Calculated properties

HSE06@PBE gives caesium lead fluoride (CsPbF3) [#221] (with the lattice vectors of CsCaF3) a calculated minimum direct energy gap of 2.271 eV.
SCAN gives PbMg2SeTe2 [Imm2] (-1% uniaxial strain along [010]) a calculated minimum direct energy gap of 1.884 eV.
PBE gives NbVO5 [Cm] (-3.6% biaxial strain in the (001) plane, other dimensions held) a calculated minimum direct energy gap of 2.023 eV.
HSE06@PBE gives Hf3SnO8 [#221] a calculated minimum direct energy gap of 2.176 eV.